Computed values

| Compound | Space group | Functional | Bulk modulus [GPa] |
|---|---|---|---|
| Fe₂Ba₃O₈ | R-3m, rhombohedral | CHGNet 0.3.0 (machine-learned potential) | 58 |
| Ba2Sr2Ir2O9 | P-3m1 | MACE-MPA-0 (machine-learned potential) | 75 |
| CaSrPI | R3m, rhombohedral | PET-OMAD-S+D3(BJ) (machine-learned potential) | 36 |
| Al₄Nb₂La | I4/mmm, tetragonal | DFT (PBEsol) | 108 |
| SnGe₂Se₂Te | P3m1, trigonal | PET-MAD-S 1.6 (machine-learned potential) | 28 |
| Bi₂CaBaLi₂ | C2/m, monoclinic | LC-ωPBE | 36 |
| Cu₄Ag₄Pt₃Ru₃ | P-1, triclinic | DFT (r2SCAN) | 173 |
| Sn2Ge2Si9C | Cm | DFT (PBEsol) | 83 |
| Ca5MgTe4S2 | C2/m | SevenNet-l3i5 (machine-learned potential) | 42 |
| Cd₂RaSb₂ | P-3m1, trigonal | PET-MAD-S 1.6 (machine-learned potential) | 40 |
| Zn₂BeTeSe₂ | Cm, monoclinic | DFT (r2SCAN) | 63 |
| Rh₈MoTa | Cmmm, orthorhombic | DFT (r2SCAN) | 269 |
| Zr₃Se₄ | C2/m, monoclinic | PET-MAD-S 1.6 (machine-learned potential) | 76 |
| HfZn2Ga2 | Cmcm | DFT (PBEsol) | 111 |
| SrVAlS4 | P4/nbm | PET-OMat-S (machine-learned potential) | 32 |
| Zn₃Pd₄Mg | P4/mmm, tetragonal | HSE12 | 133 |
| Ca₄H₂F₂Br₃Cl | Fmm2, orthorhombic | rVV10 | 32 |
| Si₈Se₃S | Cm, monoclinic | r²SCAN+rVV10 | 40 |
| HgMgSi₂P₄ | I-4, tetragonal | DFT (PBEsol) | 81 |
| beta-NaS | - | DFT-LDA | 32 |
| PtCoFe | Imm2, orthorhombic | DFT (PBEsol) | 229 |
| Zn₂RuTi₃ | P4/mmm, tetragonal | MACE-MPA-0 (machine-learned potential) | 134 |
| AgIn3P2Te2 | P-4m2 | PET-MAD-S 1.6 (machine-learned potential) | 52 |
| CsI₂ | C2/m, monoclinic | DFT (r2SCAN) | 8 |